Simulation summary

Task: estimate the transition-state theory on rev-vdW-DF2//r²SCAN+rVV10 result for RuO4 adsorbed on a full inhibitor layer of 2,2,6,6-tetramethyl-3,5-heptanedione (enol) (bound by Hthd → C11H19O2* + ½ H2; 1.7 per nm²) on clean TiN(100) surface (1.78 nm² cell) (remark: not checked against measurements; its electronic state is in doubt; with estimated vibrations).
Answer: activation energy for molecular desorption from the Arrhenius equation at 250 °C 5.58 eV, log10 of the molecular desorption rate constant in s⁻¹ at 150 °C -48.6, log10 of the molecular desorption rate constant in s⁻¹ at 250 °C -35.9 and log10 of the molecular desorption rate constant in s⁻¹ at 350 °C -27.3

Task: estimate the transition-state theory on rev-vdW-DF2//r²SCAN+rVV10 result for the reaction MoH2(C5H5)* + H2 → MoH3* + CpH on Si(100)-(2×1), with one H on each dimer atom, carrying the product of Si-H* + MoCp2H2 → Si-MoH2(C5H5)* + CpH (1.18 nm² cell, gas at 10 Pa) (remark: not checked against measurements; the precursor's own reaction is doubtful).
Answer: Arrhenius activation energy of the gaseous product's desorption step, 250 °C 2.64 eV and log10(k_des/s⁻¹) of the gaseous product at 250 °C -7.3

Task: estimate the rev-vdW-DF2//r²SCAN+rVV10 result for an inhibitor layer of p-toluidine (bound by toluidine + OH* → C7H8N* + H2O) on a-HfO2 with a surface OH coverage of 6.7 per nm² (1.19 nm² cell) (remark: r2SCAN+rVV10 missed its lab check on layers' densities and losses; one patch of a glass that a learned potential made; the full layer is unfavourable at 200 °C and 100 Pa).
Answer: saturated surface coverage, with filling stopped when sites run out or the energy gain per further molecule is more than 0.5 eV below that of the first 4.2 molecules per nm²

Task: estimate the optB88-vdW//r²SCAN+rVV10 result for the reaction [C4H9S]* + Mo(NtBu)2(NMe2)2 → NMe2* + [C4H9S]Mo(NtBu)2(NMe2) (Mo(NtBu)2(NMe2)2 = bis(tert-butylimido)bis(dimethylamido)molybdenum) at a full inhibitor layer of butanethiol (bound by BuSH → C4H9S* + ½ H2; 6.1 per nm²), less one molecule per cell, on clean W(110) (1.48 nm² cell) (remark: not checked against measurements; from a constrained structure, not a true saddle; the reference layer relaxed to a lower form).
Answer: energy of the transition state with respect to the separated reactants 6.52 eV and transition-state energy relative to the adsorbed state 7.57 eV

Task: estimate the transition-state theory on optB88-vdW//r²SCAN+rVV10 result for the reaction [C5H14NSi]* + Ta(NtBu)(NMe2)3 → NMe2* + [C5H14NSi]Ta(NtBu)(NMe2)2* (Ta(NtBu)(NMe2)3 = (tert-butylimido)tris(dimethylamido)tantalum) at a full inhibitor layer of (dimethylamino)trimethylsilane (bound by SiMe3(NMe2) → SiC5H14N* + ½ H2; 2.0 per nm²) on clean Mo(110) (1.54 nm² cell, gas at 10 Pa) (remark: not checked against measurements; an unconfirmed saddle; with estimated vibrations).
Answer: log k (base 10, k in s⁻¹) for the surface reaction from the adsorbed state at 250 °C -11.2

Task: estimate the transition-state theory on rev-vdW-DF2//r²SCAN+rVV10 result for tetrakis(dimethylamido)hafnium adsorbed on a full inhibitor layer of (dimethylamino)trimethylsilane (bound by SiMe3(NMe2) + H* → SiC3H9* + C2H7N; 2.8 per nm²) on wurtzite-phase ZnO(0001) hydroxylated to a coverage of 5.6 bridge-bonded OH per nm² (1.44 nm² cell, gas at 10 Pa) (remark: not checked against measurements; the polar slab has an unscreened field; with estimated vibrations).
Answer: log₁₀ of the equilibrium fractional surface coverage of the undissociated molecule at 250 °C, reactions excluded -11.3

Task: estimate the transition-state theory on optB88-vdW//r²SCAN+rVV10 result for the reaction Si2H6 → SiH2(SiH3)* + H* on clean p(2×2)-reconstructed Ge(100) surface with asymmetric dimers (1.28 nm² cell, gas at 10 Pa) (remark: r2SCAN+rVV10 missed its lab check on sticking probabilities; a lower path may exist; the product can fall back, so it assumes a further step that takes 1 s; the product may have a lower form).
Answer: common logarithm of the net per-site reaction rate in s⁻¹ at 150 °C, competition from other reactions ignored -0.8, common logarithm of the net per-site reaction rate in s⁻¹ at 250 °C, competition from other reactions ignored -1.2, common logarithm of the net per-site reaction rate in s⁻¹ at 350 °C, competition from other reactions ignored -2.8 and common logarithm of the net per-site reaction rate in s⁻¹ at 450 °C, competition from other reactions ignored -4.0

Task: estimate the transition-state theory on optB88-vdW//r²SCAN+rVV10 result for the reaction CoCp(CO)2 → Co(CO)2* + C5H5* (CoCp(CO)2 = dicarbonyl(cyclopentadienyl)cobalt) at a full inhibitor layer of aniline (bound by aniline → C6H6N* + ½ H2; 5.4 per nm²), less one molecule per cell, on clean Cu(111) (1.48 nm² cell, gas at 10 Pa) (remark: not checked against measurements; from a constrained structure, not a true saddle; the inhibitors move aside, over an unknown barrier; with estimated vibrations).
Answer: log k (base 10, k in s⁻¹) for the surface reaction from the adsorbed state at 250 °C -19.5

Task: estimate the rev-vdW-DF2//r²SCAN+rVV10 result for the reaction Ru(acac)(CO)2* + H2 → RuH(CO)2* + Hacac on amorphous Al2O3 with 7.2 OH per nm², carrying the product of O-H* + Ru(acac)2(CO)2 → O-Ru(acac)(CO)2* + Hacac (2.22 nm² cell) (remark: not checked against measurements; one patch of a glass that a learned potential made; the slab has a lower form).
Answer: transition-state energy relative to the adsorbed state 0.92 eV, energy of the transition state with respect to the separated reactants 0.27 eV, energy change of reaction from isolated reactants to adsorbed products -0.52 eV, ΔE_rxn (separated reactants → separated products) 0.33 eV, annealed-surface reaction energy, separated reactants to separated products 0.18 eV and energy cost of desorbing the volatile by-product 0.85 eV

Task: estimate the optB88-vdW//r²SCAN+rVV10 result for the reaction HfCl4 → HfCl3* + Cl* at a full inhibitor layer of pyridine (bound by pyridine → C5H4N* + ½ H2; 5.2 per nm²) on bare cubic TaN(100), distorted (1.54 nm² cell) (remark: not checked against measurements; the ideal slab's distortion is peculiar to this cell; the reference layer relaxed to a lower form).
Answer: energy change of reaction from isolated reactants to adsorbed products 1.45 eV

Task: estimate the HSE06-D3(BJ)//r²SCAN+rVV10 result for the reaction O-H* + RuCp2 → O-Ru(C5H5)* + CpH (RuCp2 = bis(cyclopentadienyl)ruthenium) on 4H-SiC(0001), with one OH on each top Si atom (0.98 nm² cell) (remark: r2SCAN+rVV10 missed its lab check on barriers; a lower path may exist; on the hexagonally stacked one of this polytype's two terraces).
Answer: transition-state energy relative to the adsorbed state 3.05 eV and energy of the transition state with respect to the separated reactants 2.45 eV

Task: estimate the rev-vdW-DF2//r²SCAN+rVV10 result for dicarbonyl(methylcyclopentadienyl)(nitrosyl)molybdenum adsorbed on a full inhibitor layer of acetic acid (bound by AcOH + OH* → C2H3O2* + H2O; 3.4 per nm²), less one molecule per cell, on a-SiO2 with a surface OH coverage of 4.1 per nm² (1.45 nm² cell) (remark: not checked against measurements; one patch of a glass that a learned potential made; the slab has a lower form).
Answer: E_ads of the molecule (negative = bound) -0.63 eV

Q: What does transition-state theory on rev-vdW-DF2//r²SCAN+rVV10 give for tetrakis(dimethylamido)hafnium adsorbed on a full inhibitor layer of pyridine (bound by pyridine → C5H4N* + H*; 2.0 per nm²), less one molecule per cell, on amorphous MoO3 with 4.1 OH per nm² (a model of molybdenum's native oxide) (1.46 nm² cell, gas at 10 Pa) (remark: not checked against measurements; one patch of a glass that a learned potential made; with estimated vibrations)?
A: The log₁₀ of the equilibrium fractional surface coverage of the undissociated molecule at 250 °C, reactions excluded is -7.2.

Q: What does transition-state theory on optB88-vdW//r²SCAN+rVV10 give for the reaction MoO2Cl2 → MoO2Cl* + Cl* on Co(0001) with 1 ML of H in fcc hollow sites (0.84 nm² cell, gas at 10 Pa) (remark: r2SCAN+rVV10 missed its lab check on sticking probabilities; an unconfirmed saddle; another reaction may be faster; the product can fall back, so it assumes a further step that takes 1 s; with estimated vibrations)?
A: The common logarithm of the net per-site reaction rate in s⁻¹ at 150 °C, competition from other reactions ignored is -23.4, the common logarithm of the net per-site reaction rate in s⁻¹ at 250 °C, competition from other reactions ignored is -21.3, the common logarithm of the net per-site reaction rate in s⁻¹ at 350 °C, competition from other reactions ignored is -19.8 and the common logarithm of the net per-site reaction rate in s⁻¹ at 450 °C, competition from other reactions ignored is -18.8.

Q: What does transition-state theory on r²SCAN+rVV10 (no better than guessing on published processes) give for the initial uptake of Si2H6 with no inhibitor on bare buckled-dimer Ge(100)-p(2×2) vs a-SiO2 (4.1 OH/nm²) (precursor at 10 Pa) (remark: this method missed its lab check on sticking probabilities; first steps on ideal surfaces, not a film's selectivity; one patch of a glass that a learned potential made; the limits are for a further step that takes 1 s or no time; the slab has a lower form; this approach missed its lab check on selectivity; uptake on bare Ge is rough)?
A: The lower limit of the log10 uptake rate ratio (bare Ge/SiO2) at 400 °C is 6.9, the lower limit of the log10 uptake rate ratio (bare Ge/SiO2) at 500 °C is 5.0, the lower limit of the log10 uptake rate ratio (bare Ge/SiO2) at 600 °C is 4.1, the upper limit at 400 °C of log10(uptake rate on bare Ge / uptake rate on SiO2) is 8.7, the upper limit at 500 °C of log10(uptake rate on bare Ge / uptake rate on SiO2) is 7.7 and the upper limit at 600 °C of log10(uptake rate on bare Ge / uptake rate on SiO2) is 6.9.

Task: estimate the transition-state theory on r²SCAN+rVV10 result for the reaction MoCl5 → MoCl4* + Cl* at a full inhibitor layer of 3-hexyne (bound by hexyne → C6H10*; 0.6 per nm²) on disordered RuO2/Ru(0001) with 3.8 OH nm⁻², a stand-in for ruthenium's native oxide (1.57 nm² cell, gas at 10 Pa) (remark: not checked against measurements; from a constrained structure, not a true saddle; its electronic state is in doubt; one patch of a glass that a learned potential made; with estimated vibrations).
Answer: Arrhenius Ea of the reaction from the adsorbed state at 400 °C 0.31 eV, log10 of the prefactor of the reaction from the adsorbed state in s⁻¹ at 400 °C 13.2, log k (base 10, k in s⁻¹) for the surface reaction from the adsorbed state at 400 °C 10.9 and lg(rf / s⁻¹) per site, reverse reaction excluded, T = 400 °C 4.1